Computed values

At the r²SCAN+rVV10 level, Cu₄(SO₄)Se (P4/nbm) shows a magnetic moment of 0.0 Bohr magnetons per atom.
According to r²SCAN+U, CuCd₃Os₄O₁₃F (Cm) has a magnetic moment of 0.0 Bohr magnetons per atom.